DFT results

| formula | space group | system | theory | result |
|---|---|---|---|---|
| ordered PbHf$_{0.5}$Ti$_{0.5}$O$_3$ | P4mm, #99 | +1.6% biaxial strain in the (001) plane | DFT-PBE | theoretical band gap 1.74 eV |
| ScCrGa2 | Pmmm | on the lattice of ScNbGa2 | DFT-PBEsol | magnetic moment per atom 0.63 μ_B/atom |